{"compound": "Sr2AuCu", "space_group": "Fm-3m", "method": "LDA (VWN)", "computed band gap [eV]": 0.00}
{"compound": "SrMgCu2Si2", "space_group": "P-3m1", "method": "HSEsol", "elastic constant C33 [GPa]": 114.8, "elastic constant C44 [GPa]": 42.60, "Poisson's ratio (Hill average)": 0.221, "longitudinal speed of sound in a polycrystal [km/s]": 5.665, "transverse speed of sound in a polycrystal [km/s]": 3.392, "elastic Debye temperature [K]": 426.6}